First-principles data

binary-encounter-Bethe (BEB) theory on G0W0 levels//ωB97X-D3(BJ) run on gaseous Ir(hfac)(cod), name: (1,5-cyclooctadiene)(hexafluoroacetylacetonato)iridium (remark: not checked against measurements) finished: electron-impact TICS at 8 eV = 0.0696 Å², electron-impact TICS at 10 eV = 0.981 Å², electron-impact TICS at 12 eV = 2.85 Å², electron-impact TICS at 15 eV = 6.78 Å², electron-impact TICS at 20 eV = 15.3 Å², electron-impact TICS at 30 eV = 29.4 Å²
binary-encounter-Bethe (BEB) theory on Hartree-Fock orbitals with an ωB97M-V threshold run on gaseous Co(CO)(NO)(PMe3), name: carbonyl(nitrosyl)(trimethylphosphine)cobalt (remark: not checked against measurements; its ionization threshold is unsure; spin-contaminated) finished: electron-impact TICS at 8 eV = 0.194 Å², electron-impact TICS at 10 eV = 0.537 Å², electron-impact TICS at 12 eV = 1.06 Å², electron-impact TICS at 15 eV = 2.15 Å², electron-impact TICS at 20 eV = 5.40 Å², electron-impact TICS at 30 eV = 11.4 Å²
binary-encounter-Bethe (BEB) theory on G0W0 levels//ωB97X-D3(BJ) run on gaseous RhCp(thf), name: (cyclopentadienyl)(tetrahydrofuran)rhodium (remark: not checked against measurements) finished: electron-impact TICS at 8 eV = 0.957 Å², electron-impact TICS at 10 eV = 2.79 Å², electron-impact TICS at 12 eV = 4.72 Å², electron-impact TICS at 15 eV = 8.65 Å², electron-impact TICS at 20 eV = 15.5 Å², electron-impact TICS at 30 eV = 25.4 Å²
binary-encounter-Bethe (BEB) theory on G0W0 levels//ωB97X-D3(BJ) run on gaseous PhNMe2, name: N,N-dimethylaniline (remark: not checked against measurements) finished: electron-impact TICS at 8 eV = 0.134 Å², electron-impact TICS at 10 eV = 0.802 Å², electron-impact TICS at 12 eV = 1.82 Å², electron-impact TICS at 15 eV = 4.08 Å², electron-impact TICS at 20 eV = 8.91 Å², electron-impact TICS at 30 eV = 16.1 Å²
binary-encounter-Bethe (BEB) theory on G0W0 levels//ωB97X-D3(BJ) run on gaseous Co2(CO)8, name: dicobalt octacarbonyl (remark: not checked against measurements) finished: electron-impact TICS at 8 eV = 0.0245 Å², electron-impact TICS at 10 eV = 0.612 Å², electron-impact TICS at 12 eV = 1.60 Å², electron-impact TICS at 15 eV = 2.94 Å², electron-impact TICS at 20 eV = 7.79 Å², electron-impact TICS at 30 eV = 17.2 Å²
binary-encounter-Bethe (BEB) theory on G0W0 levels//ωB97X-D3(BJ) run on gaseous YI, name: yttrium monoiodide (remark: not checked against measurements) finished: electron-impact TICS at 8 eV = 1.15 Å², electron-impact TICS at 10 eV = 2.42 Å², electron-impact TICS at 12 eV = 4.42 Å², electron-impact TICS at 15 eV = 6.94 Å², electron-impact TICS at 20 eV = 9.56 Å², electron-impact TICS at 30 eV = 11.9 Å²
binary-encounter-Bethe (BEB) theory on G0W0 levels//ωB97X-D3(BJ) run on gaseous Rh(allyl)(CO)2, name: (allyl)dicarbonylrhodium (remark: not checked against measurements) finished: electron-impact TICS at 8 eV = 0.00819 Å², electron-impact TICS at 10 eV = 0.639 Å², electron-impact TICS at 12 eV = 1.83 Å², electron-impact TICS at 15 eV = 3.78 Å², electron-impact TICS at 20 eV = 7.90 Å², electron-impact TICS at 30 eV = 14.2 Å²
binary-encounter-Bethe (BEB) theory on G0W0 levels//ωB97X-D3(BJ) run on gaseous Rh(EtCp)(C2H4), name: (ethylcyclopentadienyl)(ethylene)rhodium (remark: not checked against measurements) finished: electron-impact TICS at 8 eV = 0.348 Å², electron-impact TICS at 10 eV = 1.68 Å², electron-impact TICS at 12 eV = 3.54 Å², electron-impact TICS at 15 eV = 7.20 Å², electron-impact TICS at 20 eV = 14.0 Å², electron-impact TICS at 30 eV = 23.4 Å²
binary-encounter-Bethe (BEB) theory on Hartree-Fock orbitals with an ωB97M-V threshold run on gaseous Ge(MeCp)2, name: bis(methylcyclopentadienyl)germanium (remark: not checked against measurements) finished: electron-impact TICS at 8 eV = 0.117 Å², electron-impact TICS at 10 eV = 1.48 Å², electron-impact TICS at 12 eV = 3.54 Å², electron-impact TICS at 15 eV = 6.51 Å², electron-impact TICS at 20 eV = 12.8 Å², electron-impact TICS at 30 eV = 22.2 Å²
binary-encounter-Bethe (BEB) theory on G0W0 levels//ωB97X-D3(BJ) run on gaseous NbMe, name: methylniobium (remark: not checked against measurements) finished: electron-impact TICS at 8 eV = 0.619 Å², electron-impact TICS at 10 eV = 1.89 Å², electron-impact TICS at 12 eV = 3.19 Å², electron-impact TICS at 15 eV = 4.98 Å², electron-impact TICS at 20 eV = 7.34 Å², electron-impact TICS at 30 eV = 9.89 Å²
binary-encounter-Bethe (BEB) theory on G0W0 levels//ωB97X-D3(BJ) run on gaseous Y(NH2)2, name: diamidoyttrium (remark: not checked against measurements) finished: electron-impact TICS at 8 eV = 1.15 Å², electron-impact TICS at 10 eV = 2.12 Å², electron-impact TICS at 12 eV = 3.24 Å², electron-impact TICS at 15 eV = 4.92 Å², electron-impact TICS at 20 eV = 7.27 Å², electron-impact TICS at 30 eV = 9.87 Å²
binary-encounter-Bethe (BEB) theory on G0W0 levels//ωB97X-D3(BJ) run on gaseous FeCpMe(CO), name: carbonyl(cyclopentadienyl)(methyl)iron (remark: not checked against measurements) finished: electron-impact TICS at 8 eV = 0.0265 Å², electron-impact TICS at 10 eV = 0.581 Å², electron-impact TICS at 12 eV = 1.60 Å², electron-impact TICS at 15 eV = 3.63 Å², electron-impact TICS at 20 eV = 7.98 Å², electron-impact TICS at 30 eV = 14.7 Å²
binary-encounter-Bethe (BEB) theory on G0W0 levels//ωB97X-D3(BJ) run on gaseous SnH2(thf), name: dihydrido(tetrahydrofuran)tin (remark: not checked against measurements) finished: electron-impact TICS at 8 eV = 0.114 Å², electron-impact TICS at 10 eV = 0.988 Å², electron-impact TICS at 12 eV = 2.19 Å², electron-impact TICS at 15 eV = 4.32 Å², electron-impact TICS at 20 eV = 8.28 Å², electron-impact TICS at 30 eV = 13.7 Å²
binary-encounter-Bethe (BEB) theory on G0W0 levels//ωB97X-D3(BJ) run on gaseous Mo(CO)2(NO), name: dicarbonyl(nitrosyl)molybdenum (remark: not checked against measurements) finished: electron-impact TICS at 8 eV = 0.122 Å², electron-impact TICS at 10 eV = 0.953 Å², electron-impact TICS at 12 eV = 1.98 Å², electron-impact TICS at 15 eV = 3.30 Å², electron-impact TICS at 20 eV = 6.39 Å², electron-impact TICS at 30 eV = 10.9 Å²
binary-encounter-Bethe (BEB) theory on G0W0 levels//ωB97X-D3(BJ) run on gaseous Ir(Me-amd)2, name: bis(N,N'-dimethylacetamidinato)iridium (remark: not checked against measurements) finished: electron-impact TICS at 8 eV = 1.38 Å², electron-impact TICS at 10 eV = 3.73 Å², electron-impact TICS at 12 eV = 6.33 Å², electron-impact TICS at 15 eV = 10.9 Å², electron-impact TICS at 20 eV = 19.9 Å², electron-impact TICS at 30 eV = 32.2 Å²
binary-encounter-Bethe (BEB) theory on G0W0 levels//ωB97X-D3(BJ) run on gaseous Ti(NMe2)3(SMe), name: tris(dimethylamido)(methanethiolato)titanium (remark: not checked against measurements) finished: electron-impact TICS at 8 eV = 0.0253 Å², electron-impact TICS at 10 eV = 1.45 Å², electron-impact TICS at 12 eV = 3.46 Å², electron-impact TICS at 15 eV = 7.43 Å², electron-impact TICS at 20 eV = 15.9 Å², electron-impact TICS at 30 eV = 27.7 Å²
binary-encounter-Bethe (BEB) theory on Hartree-Fock orbitals with an ωB97M-V threshold run on gaseous Ge(dmae)2, name: bis(2-dimethylaminoethoxo)germanium (remark: not checked against measurements) finished: electron-impact TICS at 8 eV = 0.209 Å², electron-impact TICS at 10 eV = 0.790 Å², electron-impact TICS at 12 eV = 1.73 Å², electron-impact TICS at 15 eV = 4.12 Å², electron-impact TICS at 20 eV = 10.4 Å², electron-impact TICS at 30 eV = 20.4 Å²
binary-encounter-Bethe (BEB) theory on G0W0 levels//ωB97X-D3(BJ) run on gaseous Hf(NMe2)2(OEt), name: bis(dimethylamido)(ethoxo)hafnium (remark: not checked against measurements) finished: electron-impact TICS at 8 eV = 0.723 Å², electron-impact TICS at 10 eV = 1.87 Å², electron-impact TICS at 12 eV = 3.41 Å², electron-impact TICS at 15 eV = 6.45 Å², electron-impact TICS at 20 eV = 13.1 Å², electron-impact TICS at 30 eV = 22.4 Å²
binary-encounter-Bethe (BEB) theory on G0W0 levels//ωB97X-D3(BJ) run on gaseous Co(MeCp)(CO)2, name: dicarbonyl(methylcyclopentadienyl)cobalt (remark: not checked against measurements) finished: electron-impact TICS at 8 eV = 0.108 Å², electron-impact TICS at 10 eV = 0.688 Å², electron-impact TICS at 12 eV = 1.58 Å², electron-impact TICS at 15 eV = 3.31 Å², electron-impact TICS at 20 eV = 7.90 Å², electron-impact TICS at 30 eV = 15.3 Å²
binary-encounter-Bethe (BEB) theory on G0W0 levels//ωB97X-D3(BJ) run on gaseous AlMe(OSiMe3), name: methyl(trimethylsiloxo)aluminium (remark: not checked against measurements) finished: electron-impact TICS at 8 eV = 0.0803 Å², electron-impact TICS at 10 eV = 0.438 Å², electron-impact TICS at 12 eV = 1.16 Å², electron-impact TICS at 15 eV = 3.41 Å², electron-impact TICS at 20 eV = 8.52 Å², electron-impact TICS at 30 eV = 15.4 Å²
binary-encounter-Bethe (BEB) theory on G0W0 levels//ωB97X-D3(BJ) run on gaseous Ni(NH3), name: amminenickel (remark: not checked against measurements; a ground state's spin is unsure; spin-contaminated) finished: electron-impact TICS at 8 eV = 1.09 Å², electron-impact TICS at 10 eV = 2.17 Å², electron-impact TICS at 12 eV = 3.06 Å², electron-impact TICS at 15 eV = 4.17 Å², electron-impact TICS at 20 eV = 5.67 Å², electron-impact TICS at 30 eV = 7.70 Å²
binary-encounter-Bethe (BEB) theory on G0W0 levels//ωB97X-D3(BJ) run on gaseous AlH(iPr), name: hydrido(isopropyl)aluminium (remark: not checked against measurements) finished: electron-impact TICS at 8 eV = 0.106 Å², electron-impact TICS at 10 eV = 0.563 Å², electron-impact TICS at 12 eV = 1.25 Å², electron-impact TICS at 15 eV = 2.91 Å², electron-impact TICS at 20 eV = 6.10 Å², electron-impact TICS at 30 eV = 10.2 Å²
binary-encounter-Bethe (BEB) theory on Hartree-Fock orbitals with an ωB97M-V threshold run on gaseous Pt(NH2)(acac), name: (acetylacetonato)(amido)platinum (remark: not checked against measurements) finished: electron-impact TICS at 8 eV = 0.0171 Å², electron-impact TICS at 10 eV = 0.459 Å², electron-impact TICS at 12 eV = 1.33 Å², electron-impact TICS at 15 eV = 3.23 Å², electron-impact TICS at 20 eV = 7.47 Å², electron-impact TICS at 30 eV = 14.3 Å²
binary-encounter-Bethe (BEB) theory on G0W0 levels//ωB97X-D3(BJ) run on gaseous HfCl2I, name: dichloroiodohafnium (remark: not checked against measurements) finished: electron-impact TICS at 8 eV = 0.0148 Å², electron-impact TICS at 10 eV = 0.279 Å², electron-impact TICS at 12 eV = 1.12 Å², electron-impact TICS at 15 eV = 3.93 Å², electron-impact TICS at 20 eV = 8.23 Å², electron-impact TICS at 30 eV = 13.2 Å²
binary-encounter-Bethe (BEB) theory on G0W0 levels//ωB97X-D3(BJ) run on gaseous Zn(NEt2), name: (diethylamido)zinc (remark: not checked against measurements) finished: electron-impact TICS at 8 eV = 0.112 Å², electron-impact TICS at 10 eV = 0.806 Å², electron-impact TICS at 12 eV = 1.49 Å², electron-impact TICS at 15 eV = 3.30 Å², electron-impact TICS at 20 eV = 6.91 Å², electron-impact TICS at 30 eV = 12.2 Å²
binary-encounter-Bethe (BEB) theory on G0W0 levels//ωB97X-D3(BJ) run on gaseous GaMe(Me-amd), name: (N,N'-dimethylacetamidinato)(methyl)gallium (remark: not checked against measurements) finished: electron-impact TICS at 8 eV = 0.316 Å², electron-impact TICS at 10 eV = 1.08 Å², electron-impact TICS at 12 eV = 2.08 Å², electron-impact TICS at 15 eV = 4.26 Å², electron-impact TICS at 20 eV = 9.11 Å², electron-impact TICS at 30 eV = 15.9 Å²
binary-encounter-Bethe (BEB) theory on G0W0 levels//ωB97X-D3(BJ) run on gaseous GaMe(OH2), name: aqua(methyl)gallium (remark: not checked against measurements) finished: electron-impact TICS at 8 eV = 0.234 Å², electron-impact TICS at 10 eV = 0.871 Å², electron-impact TICS at 12 eV = 1.44 Å², electron-impact TICS at 15 eV = 2.60 Å², electron-impact TICS at 20 eV = 4.63 Å², electron-impact TICS at 30 eV = 7.39 Å²
binary-encounter-Bethe (BEB) theory on G0W0 levels//ωB97X-D3(BJ) run on gaseous Ta(NH2), name: amidotantalum (remark: not checked against measurements) finished: electron-impact TICS at 8 eV = 0.774 Å², electron-impact TICS at 10 eV = 2.21 Å², electron-impact TICS at 12 eV = 3.56 Å², electron-impact TICS at 15 eV = 5.24 Å², electron-impact TICS at 20 eV = 7.32 Å², electron-impact TICS at 30 eV = 9.46 Å²
binary-encounter-Bethe (BEB) theory on G0W0 levels//ωB97X-D3(BJ) run on gaseous As(NMe2)3, name: tris(dimethylamino)arsine (remark: not checked against measurements) finished: electron-impact TICS at 8 eV = 0.0215 Å², electron-impact TICS at 10 eV = 0.930 Å², electron-impact TICS at 12 eV = 2.22 Å², electron-impact TICS at 15 eV = 5.11 Å², electron-impact TICS at 20 eV = 11.8 Å², electron-impact TICS at 30 eV = 21.4 Å²
binary-encounter-Bethe (BEB) theory on Hartree-Fock orbitals with an ωB97M-V threshold run on gaseous Y(NMe2)3, name: tris(dimethylamido)yttrium (remark: not checked against measurements) finished: electron-impact TICS at 8 eV = 0.130 Å², electron-impact TICS at 10 eV = 1.00 Å², electron-impact TICS at 12 eV = 2.21 Å², electron-impact TICS at 15 eV = 4.72 Å², electron-impact TICS at 20 eV = 10.5 Å², electron-impact TICS at 30 eV = 19.2 Å²
binary-encounter-Bethe (BEB) theory on Hartree-Fock orbitals with an ωB97M-V threshold run on gaseous AsH(NEtMe)2, name: bis(ethylmethylamino)arsine (remark: not checked against measurements) finished: electron-impact TICS at 8 eV = 0.0477 Å², electron-impact TICS at 10 eV = 0.482 Å², electron-impact TICS at 12 eV = 1.39 Å², electron-impact TICS at 15 eV = 3.37 Å², electron-impact TICS at 20 eV = 8.55 Å², electron-impact TICS at 30 eV = 16.5 Å²
binary-encounter-Bethe (BEB) theory on G0W0 levels//ωB97X-D3(BJ) run on gaseous WCp, name: (cyclopentadienyl)tungsten (remark: not checked against measurements; a ground state's spin is unsure; a structure keeps a stray imaginary mode) finished: electron-impact TICS at 8 eV = 1.12 Å², electron-impact TICS at 10 eV = 2.76 Å², electron-impact TICS at 12 eV = 4.60 Å², electron-impact TICS at 15 eV = 7.15 Å², electron-impact TICS at 20 eV = 11.1 Å², electron-impact TICS at 30 eV = 16.3 Å²